AlB2-type VB2 (P6/mmm) by MS2 -> E_f -0.7 eV/atom; vs measured: formation enthalpy = -203.9 kJ/mol (hexagonal)
RhTeS2 (C2/m) by DFT-r2SCAN -> E_f -0.4 eV/atom